Within LAK with a full core hole on r2SCAN geometries, an O atom (of a hydroxyl; neighbours Zn at 2.03 Å (which has 4 O), Zn at 2.11 Å (4 O), Zn at 2.12 Å (4 O); H at 0.971 Å; 0.97 Å from the defect) at interstitial H (charge +1; as a hydroxyl; nearest metals Zn at 2.5 Å, Zn at 2.6 Å, Zn at 2.6 Å, In at 2.7 Å and In at 3.2 Å) in low-density a-InGaZnO4 model with ρ = 5.24 g·cm⁻³ (1 eV broadening, energies calibrated against the measured ZnO peak) (remark: not checked against measurements; a learned potential made the glass; includes a lasting rearrangement of the glass) is found to have an O K-edge absorption cross section at the 1st of 2 peaks of 1.30 Mb and an O K-edge XAS intensity at the top of peak 2 of 2 (as a cross section) of 1.18 Mb.